Calculated properties

Within MACE-MPA-0 (machine-learned potential), MgCdZn2O4 in P3m1, No. 156 (ε_biax = -1% in the (11-20) plane) is found to have a strain-induced change in total energy of 1.287 meV atom⁻¹ and an average in-plane stress (tensile positive) of -1.518 GPa.
Within r2SCAN+rVV10, Ga2SiTe in P3m1, No. 156 (ε_biax = -1% in the (0001) plane) is found to have a strain-induced change in total energy of 2.497 meV atom⁻¹ and an average in-plane stress (tensile positive) of -1.570 GPa.
Within DFT (PBEsol), Sr3Hf2ZrO9 in P4/mmm (+1.5% biaxial strain in the (001) plane) is found to have a strain-induced change in total energy of 7.203 meV atom⁻¹ and an average in-plane stress (tensile positive) of 5.635 GPa.
wurtzite CdS (ε_biax = +1.5% in the (0001) plane) was studied in SevenNet-0 (machine-learned potential), where its strain-induced change in total energy equals 2.856 meV atom⁻¹ and its average in-plane stress (tensile positive) equals 1.136 GPa.
θ-Al2O3 in C2/m, No. 12 (+2.4% strain along [001], no Poisson relaxation) was studied in DFT (PBEsol) (remark: doubtful), where its strain-induced change in total energy equals 6.106 meV atom⁻¹.
A sheet of Sb8Se6Te5S (+2% biaxial strain in its plane) was studied in DFT-LDA, where its strain-induced change in total energy equals 4.079 meV atom⁻¹ and its avg. in-plane σ2D (tension > 0) equals 1.466 N/m.
purple plague (AuAl2) in Fm-3m, No. 225 (uniaxial strain ε = +0.75% along [001]) was studied in EAM (force field), where its strain-induced change in total energy equals -0.148 meV atom⁻¹ and its axial stress under uniaxial loading (tensile positive) equals -0.320 GPa.
Within PET-OMAD-S (machine-learned potential), RuRh in C2, No. 5 (ε_biax = -1% in the (010) plane) is found to have a strain-induced change in total energy of 5.423 meV atom⁻¹ and an average in-plane stress (tensile positive) of -6.625 GPa.
Within MACE-MPA-0 (machine-learned potential), ThNi5 in P6/mmm, No. 191 (+1.5% (0001) biaxial strain, out-of-plane dimension fixed) is found to have a strain-induced change in total energy of 6.609 meV atom⁻¹ and an average in-plane stress (tensile positive) of 4.871 GPa.
orthorhombic CaTiO3 in Pnma, No. 62 (uniaxial strain ε = -0.5% along [001]) was studied in rigid-ion Morse (force field), where its strain-induced change in total energy equals 0.232 meV atom⁻¹ and its axial stress under uniaxial loading (tensile positive) equals -1.292 GPa.
Sr2HfSnO6 in I4/m, No. 87 (uniaxial strain ε = +1% along [110]) was studied in r2SCAN meta-GGA, where its strain-induced change in total energy equals 1.046 meV atom⁻¹ and its axial stress under uniaxial loading (tensile positive) equals 2.466 GPa.
Within MACE-MPA-0 (machine-learned potential), rhombohedral GeTe (-2.4% (0001) biaxial strain, out-of-plane dimension fixed) is found to have a strain-induced change in total energy of 9.865 meV atom⁻¹ and an average in-plane stress (tensile positive) of -2.390 GPa.
Within GFN1-xTB (tight binding), Sn2Ge5Si5 in P3m1 (+3% uniaxial strain along [11-20], other dimensions held) is found to have a strain-induced change in total energy of 7.193 meV atom⁻¹ and an axial stress under uniaxial loading (tensile positive) of 3.026 GPa.
Within AM05, GeS in R3m, No. 160 (ε_biax = +0.75% in the (0001) plane) is found to have a strain-induced change in total energy of 0.466 meV atom⁻¹ and an average in-plane stress (tensile positive) of 0.921 GPa.
HfZr5N6 in P2/m, No. 10 (+2.4% (001) biaxial strain, out-of-plane dimension fixed) was studied in PET-OMat-S (machine-learned potential), where its strain-induced change in total energy equals 22.33 meV atom⁻¹ and its average in-plane stress (tensile positive) equals 11.89 GPa.
Sr2AlNbO6 in P4/mmm, No. 123 (+1.6% (001) biaxial strain, out-of-plane dimension fixed) was studied in optB88-vdW, where its strain-induced change in total energy equals 8.089 meV atom⁻¹ and its average in-plane stress (tensile positive) equals 6.457 GPa.
NiAs-type MoN (uniaxial strain ε = +1.5% along [0001]) was studied in SevenNet-l3i5 (machine-learned potential), where its strain-induced change in total energy equals 3.844 meV atom⁻¹ and its axial stress under uniaxial loading (tensile positive) equals 8.130 GPa.
LaYNb2O8 in C2, No. 5 (uniaxial strain ε = -1.5% along [010]) was studied in DFT (PBE), where its strain-induced change in total energy equals 1.320 meV atom⁻¹ and its axial stress under uniaxial loading (tensile positive) equals -2.107 GPa.
A two-dimensional crystal of Hf2ZrS6 (in-plane εxx = εyy = +2%) was studied in PET-OMat-S (machine-learned potential), where its strain-induced change in total energy equals 8.491 meV atom⁻¹ and its avg. in-plane σ2D (tension > 0) equals 1.676 N/m.
Within PET-OMat-S (machine-learned potential), Co3NiSi4 in R3, No. 146 (ε_biax = +3% in the (0001) plane) is found to have a strain-induced change in total energy of 22.26 meV atom⁻¹ and an average in-plane stress (tensile positive) of 10.49 GPa.
CdZrCSe in P3m1, No. 156 (uniaxial strain ε = +2% along [0001]) was studied in SevenNet-l3i5 (machine-learned potential), where its strain-induced change in total energy equals 1.453 meV atom⁻¹ and its axial stress under uniaxial loading (tensile positive) equals 0.962 GPa.
Within PET-MAD-S 1.6 (machine-learned potential), Na4SSe in P4/mmm, No. 123 (+2% (001) biaxial strain, out-of-plane dimension fixed) is found to have a strain-induced change in total energy of 3.766 meV atom⁻¹ and an average in-plane stress (tensile positive) of 1.190 GPa.
A two-dimensional crystal of TlBr (in-plane εxx = εyy = +1.6%) was studied in DFT-LDA, where its strain-induced change in total energy equals 2.414 meV atom⁻¹ and its avg. in-plane σ2D (tension > 0) equals 0.474 N/m.
Within PET-OMAD-S (machine-learned potential), Zr3Ti4N7 in C2/m, No. 12 (uniaxial strain ε = -0.8% along [001]) is found to have a strain-induced change in total energy of 0.810 meV atom⁻¹ and an axial stress under uniaxial loading (tensile positive) of -3.124 GPa.
Ca2TiSiO6 in Fm-3m, No. 225 (ε_biax = +1.5% in the (001) plane) was studied in r2SCAN+D3(BJ), where its strain-induced change in total energy equals 5.887 meV atom⁻¹ and its average in-plane stress (tensile positive) equals 6.068 GPa.
BaSrHf2O6 in Pmm2, No. 25 (+3.6% strain along [001], no Poisson relaxation) was studied in DFT (PBE) (remark: doubtful), where its strain-induced change in total energy equals 13.74 meV atom⁻¹.
Within PET-OMat-S (machine-learned potential), RuNiGe2 in P21, No. 4 (ε_biax = -0.8% in the (010) plane) is found to have a strain-induced change in total energy of 1.069 meV atom⁻¹ and an average in-plane stress (tensile positive) of -1.527 GPa.
Within r2SCAN meta-GGA, a two-dimensional crystal of HfSTe (in-plane εxx = εyy = +1.2%) is found to have a strain-induced change in total energy of 2.721 meV atom⁻¹ and an avg. in-plane σ2D (tension > 0) of 0.978 N/m.
Within DFT (PBE), Ag3BO3 in R-3c, No. 167 (ε_biax = +1.5% in the (0001) plane) is found to have a strain-induced change in total energy of 0.980 meV atom⁻¹ and an average in-plane stress (tensile positive) of 0.698 GPa.
Within optB88-vdW, TiF2Br2 in Cmmm, No. 65 (+1.6% (010) biaxial strain, out-of-plane dimension fixed) is found to have a strain-induced change in total energy of 5.940 meV atom⁻¹ and an average in-plane stress (tensile positive) of 2.345 GPa.
In5PAs4 in R3m, No. 160 (shear strain of +3.38% between the [11-20] and [1-100] directions) was studied in DFT (PBEsol), where its strain-induced change in total energy equals 2.933 meV atom⁻¹ and its τ_shear equals 1.022 GPa.
Sr3Ru2O7 in I4/mmm, No. 139 (uniaxial strain ε = +2% along [100]) was studied in DFT (PBE) (remark: doubtful), where its strain-induced change in total energy equals 3.863 meV atom⁻¹.